Simulation summary

formula; space group; system; functional; remark; defect formation energy [eV]
BaAgI3; C2/m; V_I^0 defect (next to 2 Ag), 30-atom cell, from the pure elements; SOGGA; doubtful: it includes the strain energy of another functional's geometry; 3.29
TiNbMo2; F-43m; neutral Ti-on-Mo antisite (next to 4 Mo and 4 Ti), 32-atom cell, from the pure elements; DFT-HSE06; doubtful: it includes the strain energy of another functional's geometry; 0.21
Ti3VMn4; P4/mmm; Mn_V^0 defect, 32-atom cell, from the pure elements; r2SCAN+rVV10; -; 0.96
PtPd2Cu9; P4/mmm; V_Cu^0 defect (site 1 of 4), 48-atom cell, from the pure elements; DFT-r2SCAN; -; 1.37
YPt9Ga2; P4/mmm; neutral Pt vacancy (site 2 of 4), 24-atom cell, from the pure elements; DFT-HSE06; doubtful: it includes the strain energy of another functional's geometry; 1.32
ZrNb2C3; Immm; V_C^0 defect (site 1 of 2), 30-atom cell, from the pure elements; DFT-HSE06; doubtful: it includes the strain energy of another functional's geometry; 0.07
Nb2Mn3Ir; P63/mmc; V_Mn^0 defect, 36-atom cell, from the pure elements; r2SCAN+rVV10; doubtful: it includes the strain energy of another functional's geometry; -0.15
ordered Sr0.5Ca0.5Ag; Pmma; V_Sr^0 defect, 32-atom cell, from the pure elements; DFT-r2SCAN; -; 2.02
Ta4WMo3; Pmmm; neutral Ta vacancy (next to 4 Mo and 4 W), 32-atom cell, from the pure elements; DFT-HSE06; doubtful: it includes the strain energy of another functional's geometry; 5.30
Hf2Zr2TaS10; P-3m1; neutral S vacancy (site 5 of 5), 45-atom cell, from the pure elements; HSE06+D3(BJ); doubtful: it includes the strain energy of another functional's geometry; 4.95
GdAl2Si2; P-3m1; neutral Si-on-Al antisite, 30-atom cell, from the pure elements; DFT-HSE06; doubtful: it includes the strain energy of another functional's geometry; 0.90
Al2PAs; R3m; neutral As vacancy (site 4 of 4), 48-atom cell, from the pure elements; TPSS; doubtful: it includes the strain energy of another functional's geometry; 3.96
Hf4Ta2Al3C3; C2/c; V_Al^0 defect (site 1 of 2), 24-atom cell, from the pure elements; BEEF-vdW; doubtful: it includes the strain energy of another functional's geometry; 3.11
Ba2Pd6BSb; C2/m; neutral B-on-Pd antisite, 30-atom cell, from the pure elements; DFT-HSE06; doubtful: it includes the strain energy of another functional's geometry; 2.09
ordered Hf0.8Zr0.2S1.8Te0.2; P3m1; V_Hf^0 defect (site 1 of 4), 45-atom cell, from the pure elements; r2SCAN+D3(BJ); doubtful; 4.81
MnFe3Ni4; P2/m; V_Mn^0 defect, 32-atom cell, from the pure elements; PET-OMat-S (machine-learned potential); -; 1.42
Sr2ScRuO6; R-3; Li_i^0 defect, 30-atom cell, from the pure elements; SevenNet-0 (machine-learned potential); not the ground state; -0.47
Hf3ZrIn3; P63/m; B_i^0 defect, 28-atom cell, from the pure elements; r2SCAN+SOC; doubtful: it includes the strain energy of another functional's geometry; -1.45
AuAg8In3; P3m1; In_Ag^0 defect (site 3 of 8), 48-atom cell, from the pure elements; r2SCAN+D3(BJ); -; -0.34
Y3Ni8Ga; Cm; Ga_Y^0 defect (next to 1 Ga, 12 Ni and 3 Y), 36-atom cell, from the pure elements; DFT (LDA); doubtful: it includes the strain energy of another functional's geometry; 1.08
CuGe; P63/mmc; Cu_Ge^0 defect, 32-atom cell, Ge-rich; BEEF-vdW; doubtful: it includes the strain energy of another functional's geometry; -0.03
LiRaFeF6; P312; Cu_i^0 defect, 27-atom cell, from the pure elements; DFT-r2SCAN; doubtful; 2.23
BaMg11Zn; P-1; Zn_Mg^0 defect (next to 2 Ba, 9 Mg and 1 Zn), 26-atom cell, from the pure elements; MACE-MPA-0 (machine-learned potential); -; -0.07
Cr; Im-3m; neutral Cr interstitial, 32-atom cell, from the pure elements; r2SCAN-L; doubtful: it includes the strain energy of another functional's geometry; 5.89
SrH4O2I2; C2/m; neutral H vacancy, 27-atom cell, from the pure elements; DFT-PBEsol; -; 2.76
LaPdAl11; P-1; neutral O interstitial, 26-atom cell, from the pure elements; DFT-PBEsol; -; -4.01
SrBiAs; Cmcm; V_Sr^0 defect, 30-atom cell, from the pure elements; PET-OMAD-S (machine-learned potential); -; 3.33
Ga4NP2As; Pmm2; P_N^0 defect, 32-atom cell, from the pure elements; PET-MAD-S 1.6 (machine-learned potential); -; -0.97
Sn3PtS6Te2; Cm; neutral Te vacancy (next to 1 Pt and 2 Sn), 24-atom cell, from the pure elements; DFT (LDA); doubtful: it includes the strain energy of another functional's geometry; 1.22
HfSn3O8; Cm; O_i^0 defect, 36-atom cell, from the pure elements; DFT-PBEsol; -; 1.18
NbPt12Al3; P4/mmm; neutral Pt-on-Al antisite (site 2 of 2), 32-atom cell, from the pure elements; DFT-HSE06; doubtful: it includes the strain energy of another functional's geometry; 3.48
TiPdZnAl; F-43m; Ti_Pd^0 defect, 32-atom cell, from the pure elements; MACE-MPA-0 (machine-learned potential); -; 1.51